The (11-20) surface plane of NbAuAl [P-6m2] (6.6 Å slab) was studied in DFT (PBEsol) (remark: doubtful: the smearing may have much effect on the result), where its work function equals 4.69 eV.

Within MS-B86bl, a thin film exposing the (110) face of Pd$_3$Te (roughly 14 Å in thickness, outermost Pd sites occupied by Zr) (remark: doubtful: the cells may differ in a second way, such as a distortion that only some of them made, so their differences needn't come from the stated change) is found to have a work function of 4.37 eV.

A Cl-for-Se substitution (next to 2 Pt and 1 Ta) in a sheet of TaPtS$_2$Se$_2$ (25% Cl substitution) was studied in DFT (PBEsol) (remark: doubtful), where its work function equals 5.25 eV.

A two-dimensional (2D) nanosheet of TaSn$_4$S$_5$Se$_5$ [Cm] (1L) was studied in HSE06+D3(BJ) (remark: doubtful), where its work function equals 5.45 eV.

Within DFT (r2SCAN), a neutral S vacancy (next to 2 Mo and 1 W) in a sheet of NbW2Mo2S10 (30-atom cell) (remark: doubtful) is found to have a work function of 5.84 eV.

The (10-10) surface plane of La$_2$Cu$_3$Ga$_6$ [P-62m] (6.6 Å slab) was studied in DFT (r2SCAN), where its work function equals 3.19 eV.

Within hybrid DFT (HSE06), the (101) surface of Zr5AlPb2 [I4/mcm] (7.4 Å film) is found to have a work function of 3.50 eV.

The (100) surface of Hf2CoAu [P21/m] (10.0 Å film) was studied in DFT (r2SCAN), where its work function equals 4.34 eV.

Within SOGGA, the (110) surface plane of NiAl$_4$ [I4/mmm] (3.9 Å slab) is found to have a work function of 4.48 eV.

Within DFT (r2SCAN), the (010) surface plane of VAu [P2$_1$/m] (8.2 Å slab) is found to have a work function of 4.19 eV.

Within DFT (PBEsol), the (110) surface plane of Ca$_2$PtAu [P4/mmm] (12.4 Å slab) is found to have a work function of 2.97 eV.

The (101) surface plane of RhCu$_5$ [P4/mmm] (10.0 Å slab) was studied in HISS, where its work function equals 4.44 eV.